Simulation summary

Within DD-RSH-CAM, AlGa5Si6P6 [Cm] is found to have a theoretical band gap Eg of 1.67 eV. TaNi2Te3 [P2_1/m] was studied in HSE06+D3(BJ), where its theoretical band gap Eg equals 0.00 eV.